7-layer MoS$_{2}$ with AbA BcB CaC AbA BcB CaC AbA stacking, sites lettered from the bottom, anions in capitals / DFT (LDA) (remark: not checked against measurements) / lattice constant (fixed at the lone layer's) 3.120 Å / electrostatic potential step (vacuum above minus below) -500.2 mV / out-of-plane 2D polarization (positive upward) -4.429 pC/m
5-layer WSe$_{2}$ slab with the stacking sequence AbA-CaC-AcA-CaC-AbA, sites lettered from the bottom, anions in capitals / r2SCAN+rVV10 / lattice constant (fixed at the lone layer's) 3.303 Å
5-layer WS$_{2}$ slab with the stacking sequence AbA-BaB-AcA-BaB-AbA, sites lettered from the bottom, anions in capitals / rev-vdW-DF2 (remark: not checked against measurements) / lattice constant (fixed at the lone layer's) 3.170 Å / interlayer binding energy (per interface) 22.71 meV/Å² / electrostatic potential step (vacuum above minus below) 0.0 mV / out-of-plane 2D polarization (positive upward) 0.000 pC/m
a parallel bilayer of BN sliding from Ab Bc to Ab Ca stacking, under a vertical pressure of 2 GPa, sites lettered from the bottom, anions in capitals / r2SCAN+rVV10 (remark: not checked against measurements) / lattice constant (fixed at the lone layer's) 2.498 Å / change in the electrostatic potential step (vacuum above minus below) -333.5 mV / switchable 2D polarization (half the magnitude of the change in the vertical dipole per area) 1.476 pC/m / sliding barrier 7.00 meV per unit cell / sliding barrier per area 1.296 meV/Å² / peak interlayer shear stress 447 MPa
4-layer stack of InSe in AbbA BccB CaaC AbbA stacking, sites lettered from the bottom, anions in capitals / DFT (LDA) (remark: not checked against measurements) / lattice constant (fixed at the lone layer's) 3.951 Å / electrostatic potential step (vacuum above minus below) -33.9 mV / out-of-plane 2D polarization (positive upward) -0.300 pC/m